First-principles data

compound & space group & system & theory & remark & result \\
\hline
F⁻-induced Ge-Si bond rupture with NH$_4$⁺ present in the Ge(SiH$_3$)$_3$-SiH$_3$ cluster model of SiGe in aqueous media & - & 3 extra explicit H2O, [preassociated etchant] = 1 M, direct route, no adduct & ωB97M-V/C-PCM//B3LYP-D4 & this method missed its lab check & Gibbs energy change ΔG for forming the prereaction complex from the separated reactants at 25 °C 42.4 kJ/mol; Gibbs energy of the first transition state relative to the separated reactants (Ge-F forms, Ge-O forms and Ge-Si breaks, 25 °C) 196.7 kJ/mol; Gibbs free energy change from the separated reactants to the bond-cleaved intermediate bearing a new group on the central atom at 25 °C 185.9 kJ/mol; ΔG of TS2 vs. separated reactants (H transfer, 25 °C) 196.8 kJ/mol; free energy of the product complex with respect to the isolated reactants at 25 °C 71.1 kJ/mol \\
Al vacancy in the near-interface region of Si$_3$N$_4$ on polar-face Al$_{0.25}$Ga$_{0.75}$N & - & 3.2 Å into the Al0.25Ga0.75N from interface 1, the metal face, (0001), of Al0.25Ga0.75N against Si3N4, at a site bonded to 4 N, Fermi level at the VBM of Al0.25Ga0.75N, against fcc Al & HSE06 & one site in one model; a nearby site is lower; a lower state of another sort isn't counted; the defect moves or rebonds away from this site; a hybrid's energy for a metal is a doubtful reference; not checked against measurements & E$_{form}$(q = -3) 14.86 eV \\
a-InGaZnO (In:Ga:Zn = 1:2:1) & - & Zn atom (bonded to 4 O; 2.35 Å from the defect) at interstitial H (charge +1; as a hydroxyl; nearest metals Zn at 2.4 Å, Ga at 2.4 Å, In at 2.6 Å, In at 2.6 Å and In at 2.7 Å) & r²SCAN & such values missed their lab check; a learned potential made the glass & ⁶⁷Zn NMR quadrupolar coupling parameter C_Q 24.8 MHz; asymmetry η$_Q$ of the quadrupole coupling tensor 0.35 \\
H$_3$PO$_4$-mediated Si–O bond scission in the SiO$_2$ model cluster Si(OSiH$_3$)F$_2$-OSiH$_3$ in water & - & no further explicit waters, etchant at 1 mol/L, associative path & LC-ωPBE-D3(BJ)/SMD//B3LYP-D4 & this method missed its lab check & Gibbs energy change ΔG for forming the prereaction complex from the separated reactants at 25 °C 26.3 kJ/mol; ΔG‡(TS1) vs. separated reactants (Si–O formation, 25 °C) 44.6 kJ/mol; Gibbs free energy change for forming the intermediate adduct from the separated reactants at 25 °C 34.1 kJ/mol; Gibbs free energy of TS2 (Si–O bond cleavage with H transfer) relative to the separated reactants at 25 °C 57.1 kJ/mol; free energy of the product complex with respect to the isolated reactants at 25 °C 38.7 kJ/mol \\
substitutional Ga on an Si site near the amorphous SiO$_2$/amorphous InGaZnO$_4$ interface & - & site in the amorphous SiO$_2$ film, 1.0 Å off interface 2, CN = 4 (O) & TASK & one site in one model; a metastable level in HSE06; involves a charge at which the stack's own anions bond to each other; the same calculation in HSE06 missed its lab check & +1/0 CTL referenced to the VBM of amorphous InGaZnO$_4$ 0.35 eV \\
HfO2 & Pca21 & F on O's site next to Sr on Hf's site, in its lowest form at each charge & HSE06 & not checked against measurements & relaxation volume in charge state -3 with the Fermi level at the valence band maximum 16.3 Å³; relaxation volume in charge state -3 with the Fermi level at the conduction band minimum 12.1 Å³; linear strain dependence of the formation energy under in-plane biaxial tension on (001), defect charge -3, Fermi level pinned at the valence band edge -222 meV/%; formation energy strain slope, uniaxial tension ∥ [100], q = -3, E$_F$ − E$_{VBM}$ = 0 -26 meV/% \\
reaction Si2H6* → 2 SiH3* on Si-terminated IrSi(011) (axes b < a < c) precovered with 7.6 Si per nm² & - & cell cross-section 1.57 nm^2 & RPBE//rev-vdW-DF2 & it binds differently on the clean surface; the clean surface's value is doubtful & transition-state destabilisation relative to the clean surface, both energies referenced to the gas (positive = less stable) -0.06 eV \\
gaseous AlHEt & - & name: ethylhydridoaluminium & G0W0@ωB97X-D3(BJ)//ωB97X-D3(BJ) & not checked against measurements & IE of occupied level 1, numbered from the top with degenerate levels merged 7.6 eV; IE of occupied level 2, numbered from the top with degenerate levels merged 9.9 eV; IE of occupied level 3, numbered from the top with degenerate levels merged 10.4 eV; IE of occupied level 4, numbered from the top with degenerate levels merged 12.5 eV; IE of occupied level 5, numbered from the top with degenerate levels merged 12.7 eV; IE of occupied level 6, numbered from the top with degenerate levels merged 13.3 eV \\
hydroxylated α-Al2O3(0001), with 5.1 terminal OH and 5.1 bridging OH per nm² & - & Br atom (bonded to Al of the surface; accepting an H bond from O) of reacted HBr (split into Br (on Al) and H (on O)), coverage 0.73 per nm² & HSE06 ΔSCF on r2SCAN+rVV10 geometries & not checked against measurements; other products may be lower & E$_B$(Br 3d5/2) − E$_B$(Br 3d5/2, Br bonded to H in HBr gas) -2.69 eV \\
O/Ir(100) with 3.4 O atoms nm⁻² adsorbed on the originally clean surface & - & removal of one surface atom as IrO3(g), 1.18 nm^2 surface supercell & RPBE//r2SCAN+rVV10 & not checked against measurements; an upper bound & ΔE$_{rem}$ (minimum over sites found, any ligands supplied by the surface) 4.56 eV \\
reaction Ti(C6H6)2* → Ti(cyclo[CCHCHCHCHCH])(C6H6)* + H* on Si-terminated C54-TiSi2(111) precovered with 1.7 C6H6 per nm² & - & cell cross-section 1.82 nm^2 & r2SCAN+rVV10//rev-vdW-DF2 & the same calculation in rev-vdW-DF2 missed its lab check on clean surfaces' barriers; the barrier may be too low, as DFT didn't follow the whole path; any barrier to entering the layer is left out & TS energy vs. gas-phase reactant -0.63 eV \\
wurtzite AlN & - & ($\mathrm{B_{Al}}$ + $\mathrm{Zr_{Al}}$) complex, charge +1, C1 symmetry, local vibrational mode: the 2nd highest of 3 found about its light atoms, mostly of atoms other than the defect's B, in a phonon gap & PBEsol at r2SCAN's lattice & its lab check passed, but had no case like this; the structure may be metastable in r2SCAN; the defect has a further local mode, which wasn't calculated & ω$_{harm}$ 595 cm-1 \\
CoSi2 & Fm-3m & cleavage through a sheet of Pd on Co sites in the (111) plane, fluorite-type structure, 2.05 Pd per nm² or 1 per 4 primitive cells of the plane, neutral cell, cut between atomic planes 1.53 Å apart, with Si outermost on both sides & r²SCAN & not checked against measurements & change in relaxed cleavage energy per palladium atom (energy of segregation from the crystal to the cleaved surface, negative means embrittlement) -0.67 eV; relative change in relaxed cleavage energy compared with the pristine crystal -6.5 %; relaxed work of separation W$_{sep}$ (both surfaces combined) 3.14 J m-2 \\
hydroxylated monoclinic ZrO2(-111), with 4.5 bridging OH per nm² & - & reaction O-H* + Zr(OtBu)4 → O-Zr(OtBu)3* + tBuOH (first ligand exchange), 1.33 nm² cell & r2SCAN+rVV10 & - & vacuum-referenced highest occupied level of the unreacted slab -6.53 eV; E$_{LUMO}$ − E$_{vac}$ of the slab before reaction -2.10 eV; transition-state shift in the cell's outward dipole with respect to the surface before the reaction step 0.61 e Å \\
hydroxylated bixbyite In$_2$O$_3$(111) with 3.4 bridging OH/nm² & - & reaction O-InMe2* + H2O2 → O-InMe(OMe)* + H2O (oxidant's insertion; following O-H* + InMe3 → O-InMe2* + CH4; the grafted In is bonded to one O and one OH of the surface), periodic surface cell, 1.78 nm² & r2SCAN+rVV10 & - & zero-point energy correction to the adsorption energy before reaction 0.07 eV \\
Pd adatom on Ti(0001) & - & - & transition-state theory on r2SCAN+rVV10 with PBEsol's prefactor & this method missed its lab check on barriers; only a scale, as the barrier is under 3 kT & hopping rate per path in the easiest direction at 400 °C 1.9e+11 s⁻¹ \\